Computed values

Calculations on GaAlTe2 [Cm] (no spin) with r2SCAN+rVV10 yield an energy of formation of -0.4 eV/atom.

With DFT-r2SCAN, we obtain for sodium vanadium oxide (NaV2O5) [P-1, no. 2] an energy of formation of -2.6 eV/atom.